Computed values

[r2SCAN+rVV10] bare, unpassivated (10-10) AlN, surface Al atom (bonded to 3 N, and to N of the adsorbate; 0.1 Å above the adsorbate-free surface's top heavy atom) beside reacted HfCp(NMe2)3 (split into C9H17HfN2 (on Al and N) and C2H6N (on Al)), coverage 0.59 per nm² (remark: other products may be lower): shortest bond length Al-N = 1.81 Å, longest bond length Al-N = 1.98 Å, bond length Al-N (to the adsorbate) = 1.88 Å